| compound | method | shortest bond from adsorbate Mo to surface Si [Å] | shortest bond from adsorbate Mo to surface Mo [Å] | shortest bond from adsorbate C to surface Mo [Å] | shortest bond from adsorbate H to surface Mo [Å] | longest Mo-C bond length within the adsorbate [Å] | longest C-C bond length within the adsorbate [Å] |
|---|---|---|---|---|---|---|---|
| MoHCp2 adsorbed on Mo/Si-terminated tetragonal MoSi2(110) | rev-vdW-DF2 | 2.46 | 2.73 | 2.49 | 1.90 | 2.40 | 1.51 |